Computed values

formula & system & theory & ¹¹B isotropic HFCC [MHz] & ¹¹B anisotropic hyperfine constant b (A∥ = a + 2b) [MHz] & C$_{Q}$(¹¹B) [MHz] & Voronoi spin population of the atom [electrons] \\
\hline
hexagonal boron nitride & nitrogen–boron divacancy (V$_{N}$–V$_{B}$), at the measured lattice, charge -1, spin 1/2, about C2v symmetry, nucleus: B with 3 N at 1.44 to 1.47 Å, 3.81 Å from the atom with the most spin, mean of 2 alike & PBEsol on HSE06 geometries & 6.60 & 0.77 & 3.39 & 0.004 \\